{"formula": "Hf3C2O", "sg": "C2/m", "xc": "r²SCAN", "transport spin polarisation Pt (negative for minority spin) [%]": 0.00, "ωp,min over all directions [eV]": 3.87, "max. eigenvalue of the ωp tensor [eV]": 5.60, "ρλ figure of merit [10⁻¹⁶ Ω m²]": 16.1, "ρλ along the best axis [10⁻¹⁶ Ω m²]": 11.8, "resistivity times electron mean free path along the axis where the product is largest [10⁻¹⁶ Ω m²]": 20.7}
{"formula": "Hf3BeN", "sg": "Cmcm", "xc": "r²SCAN", "transport spin polarisation Pt (negative for minority spin) [%]": 0.00, "ωp,min over all directions [eV]": 2.63, "max. eigenvalue of the ωp tensor [eV]": 5.20, "ρλ figure of merit [10⁻¹⁶ Ω m²]": 13.7, "ρλ along the best axis [10⁻¹⁶ Ω m²]": 7.9, "resistivity times electron mean free path along the axis where the product is largest [10⁻¹⁶ Ω m²]": 25.4}
{"formula": "Nb5Al2C3", "sg": "R-3m", "xc": "r²SCAN", "transport spin polarisation Pt (negative for minority spin) [%]": 0.00, "ωp,min over all directions [eV]": 1.27, "max. eigenvalue of the ωp tensor [eV]": 3.94, "ρλ figure of merit [10⁻¹⁶ Ω m²]": 22.8, "ρλ along the best axis [10⁻¹⁶ Ω m²]": 16.2, "resistivity times electron mean free path along the axis where the product is largest [10⁻¹⁶ Ω m²]": 117.9}
{"formula": "Ag2Bi2Sr", "sg": "No. 129", "xc": "r²SCAN", "transport spin polarisation Pt (negative for minority spin) [%]": 0.00, "ωp,min over all directions [eV]": 1.56, "max. eigenvalue of the ωp tensor [eV]": 4.97, "ρλ figure of merit [10⁻¹⁶ Ω m²]": 26.1, "ρλ along the best axis [10⁻¹⁶ Ω m²]": 18.5, "resistivity times electron mean free path along the axis where the product is largest [10⁻¹⁶ Ω m²]": 150.2}